Within r²SCAN, Ir3ErB2(30-31) [#191] is found to have an E_surf of 2.13 J/m².
Cr3Ge/SiGe(110) was studied in r²SCAN with HSE06 band edges, where its Schottky barrier height for electrons equals 0.690 eV and its Schottky barrier height for holes equals 0.345 eV.
Within r²SCAN+rVV10 with HSE06 band edges, tetragonal RbAgO(100)/cubic CoAl2O4(111) is found to have a VBO (film relative to the substrate) of 1.28 eV and a CBO (film relative to the substrate) of -0.928 eV.
KTaO3/Ca0.5Pb0.5SnO3 on KTaO3(001) was studied in a dielectric-dependent hybrid with spin–orbit coupling (remark: this method failed a lab check: barrier for electrons), where its CBO (second layer relative to the first layer) equals 0.386 eV.
Within r²SCAN+rVV10 with HSE06 band edges, P42/mnm MoO2(001) on P-3m1 SrZn2P2(0001) (remark: this method failed a lab check: a barrier's change between two metals on one substrate) is found to have a Schottky barrier height for electrons of 1.02 eV and a Schottky barrier height for holes of 0.429 eV.
Cu3Au(111) on TeO2(101) (paratellurite structure) was studied in r²SCAN+rVV10, where its interface distance d_int equals 2.21 Å.
Fm-3m SrS(100) on F-43m TmNiSb(100), fit 2 was studied in r²SCAN+rVV10 with HSE06 band edges (remark: 4f levels left out), where its VBO (film relative to the substrate) equals -3.25 eV and its CBO (film relative to the substrate) equals -0.219 eV.
Pm-3m HfRu(111) on Fd-3m C(111), fit 4 was studied in r²SCAN+rVV10 with HSE06 band edges (remark: this method failed a lab check: a barrier's change between two metals on one substrate), where its Schottky barrier height for electrons equals 4.11 eV and its Schottky barrier height for holes equals 1.19 eV.
I4/mmm In(110) on Pa-3 SrN2O6(100) was studied in r²SCAN+rVV10 with HSE06 band edges (remark: this method failed a lab check: a barrier's change between two metals on one substrate), where its Schottky barrier height for electrons equals 0.665 eV and its Schottky barrier height for holes equals 5.12 eV.
Within r²SCAN+rVV10 with HSE06 band edges, orthorhombic Ag3PSe4(010)/cubic AlP(111)A is found to have a VBO (film relative to the substrate) of 0.0320 eV and a CBO (film relative to the substrate) of -0.905 eV.
Within r²SCAN+rVV10, a W(110) (Im-3m)/cubic Pd(110) junction is found to have a work of separation per unit area of 5.14 J/m², a shortest interatomic distance across the interface of 2.54 Å and a junction contact potential of 0.0837 eV.
cubic CaSe(100) contacted by hexagonal MnAs(10-10) was studied in r²SCAN+rVV10 with HSE06 band edges (remark: this method failed a lab check: a barrier's change between two metals on one substrate), where its Schottky barrier height for electrons equals 1.96 eV and its Schottky barrier height for holes equals 0.891 eV.
hexagonal YSF(10-10) contacted by cubic Al(110) was studied in r²SCAN+rVV10 with HSE06 band edges (remark: this method failed a lab check: a barrier's change between two metals on one substrate), where its Schottky barrier height for electrons equals 0.384 eV and its Schottky barrier height for holes equals 3.15 eV.
tetragonal TeO2(101)/tetragonal MgSb2O6(100) was studied in r²SCAN+rVV10 with HSE06 band edges, where its VBO (film relative to the substrate) equals 1.78 eV and its CBO (film relative to the substrate) equals 2.63 eV.
Within r²SCAN+rVV10, Fm-3m LaBi(100) on Fm-3m CaO(100) is found to have a shortest interatomic distance across the interface of 2.55 Å and an interface dipole of 2.08 eV.
P-31m Li2ZrF6(10-10) on P41212 SiO2(100) was studied in r²SCAN+rVV10 with HSE06 band edges, where its VBO (film relative to the substrate) equals -2.56 eV and its CBO (film relative to the substrate) equals -1.13 eV.
SiO2 [Fd-3m] was studied in r²SCAN, where its ε∞ (r2SCAN) equals 2.01. Experimentally, SiO2 (α-quartz, P3121) has an electronic permittivity of 2.4.
Within r²SCAN+rVV10, a cubic ScF3(110)/rhombohedral LaSb5O12(10-14) junction is found to have a work of separation per unit area of 0.860 J/m², a shortest interatomic distance across the interface of 2.01 Å and an interface dipole of 1.56 eV.
Within r²SCAN+rVV10, a cubic CaF2(111)/hexagonal CuI(11-20) junction is found to have a work of separation per unit area of 0.201 J/m², a shortest interatomic distance across the interface of 2.15 Å and an interface dipole of -0.531 eV.
Within r²SCAN+rVV10, a cubic BeTe(110)/orthorhombic AlInN2(010) [wurtzite (10-10)] junction, coincidence cell 3 is found to have a work of separation per unit area of 1.89 J/m², a shortest interatomic distance across the interface of 1.61 Å and an interface dipole of 0.781 eV.
Within HSE06, rhombohedral LaAlO3 [R-3c] is found to have a calculated band gap of 5.31 eV. Experiment gives it a band gap of 5.6 eV (perovskite).
C2/c Bi2Se3O10(100) on Pca21 ZrO2(110) was studied in r²SCAN+rVV10 with HSE06 band edges, where its VBO (film relative to the substrate) equals -1.16 eV and its CBO (film relative to the substrate) equals -1.97 eV.
Within r²SCAN with HSE06 band edges, Hf3Si2 on CdSe(10-10) (remark: this method failed a lab check: a barrier's change between two contacts on one III–V crystal; this method failed a lab check: a barrier's change between two nitrides or other such compounds on Si or Ge) is found to have a Schottky barrier height for electrons of -0.0785 eV and a Schottky barrier height for holes of 1.49 eV.
Within a dielectric-dependent hybrid with spin–orbit coupling, the interface of K0.5Na0.5SbO3 with PbTiO3 on La0.5Y0.5Ga0.25Sc0.75O3(001) (remark: this method failed a lab check: barrier for electrons) is found to have a CBO (second layer relative to the first layer) of 1.90 eV.